First-principles data

MgLaPtGe2 (magnesium lanthanum platinum germanide) in I-4m2 by WC -> density of states within about 0.2 eV of the Fermi level 0.249 states/eV per atom
intermetallic ScPdGa5 in P4/mmm by MS1 -> density of states within about 0.2 eV of the Fermi level 0.331 states/eV per atom